Computed values

Crystal  Space group  System  Theory  Calculated band gap [eV]
InB₄N₅  Cm, #8  -  r2SCAN  2.69
TaNbZn6  Pmm2  -  HSE06  0.00
TiRh₂Al  I4/mmm, #139  -  LDA  0.00
Ni₃AuInBi  P3m1, #156  -  HSE06  0.00
Mg2CdHgSe4  Cm  -  PBEsol  0.96
Bi₃GaO₆ (001)  P2₁/c, #14  16.2 Å slab  PBEsol  2.03
GaSeF  Pnnm, #58  -  GW (G₀W₀@r2SCAN)  4.50
VO (001)  P4/nmm, #129  17.9 Å slab  PBEsol+DMFT  0.00
SrAg₂S₂  I4/mmm, #139  -  DD-r2SCANH  1.68
Sc₅Se₄S  I4/m, #87  -  HISS+SOC  0.00
Hf₂N₂Se (112̄0)  P6₃/mmc, #194  7.2 Å slab  HSE06  2.46
Li₂BaAs₂  I4/mmm, #139  -  HSE06  0.62
Y₂ZnIn (110)  P4/mmm, #123  7.6 Å slab  PBEsol  0.00
Pt2Pd3Zn2  -  (100) film, about 13 Å thick (on the ordered crystal's own axes), with Cu for the outermost Pd  PBEsol  0.00
Mg₂YIn₃ (100)  Cmmm, #65  6.8 Å slab  HSE06  0.00
Ca6Sn2O  P-3m1  (10-10) surface, 11.9 Å film  r2SCAN  0.29